[B3LYP] monoclinic NaLiMgCl4 (P2/m) (remark: doubtful: it includes the strain energy of another functional's geometry): alloy formation enthalpy from the Cmmm parent compounds Li2MgCl4 and Na2MgCl4 = -1.051 meV/atom